First-principles data

## In2GaSb3 [Imm2]
SevenNet-0 (machine-learned potential) results
volume: 34 Å³/atom

## ordered Mg$_{0.25}$Zn$_{0.75}$O [No. 8]
rigid-ion Morse (force field) results
volume: 12 Å³/atom

## PdPtSbPb [P3m1]
PET-MAD-S 1.6 (machine-learned potential) results
volume: 22 Å³/atom

## AlPd$_2$Si$_2$ [No. 164]
PW91 results
volume: 16 Å³/atom

## AlNi$_4$As$_3$ [No. 187], ε_[0001] = -1%, uniaxial
PET-MAD-S 1.6 (machine-learned potential) results
volume: 14 Å³/atom

## TaSi$_5$C$_6$ [No. 156], biaxially strained by -2.4% in the (11$\bar{2}$0) plane
DFT-PBEsol results
volume: 11 Å³/atom

## Sn$_8$AuCo [No. 21], ε_[100] = -1%, uniaxial
DFT-PBE results
volume: 25 Å³/atom

## NbMn2Al [Fm-3m]
DFT-PBE results
volume: 13 Å³/atom

## Ta$_2$YLuO$_8$ [No. 5]
SevenNet-l3i5+D3(BJ) (machine-learned potential) results
volume: 12 Å³/atom

## Bi$_3$Sb$_5$ [No. 160], biaxially strained by +0.75% in the (0001) plane
DFT-PBEsol results
volume: 32 Å³/atom

## SnTiBa$_2$O$_6$ [No. 123], biaxially strained by +0.5% in the (001) plane
DFT (LDA) results
volume: 13 Å³/atom

## GePb$_7$ [No. 215]
PET-OMat-S (machine-learned potential) results
volume: 41 Å³/atom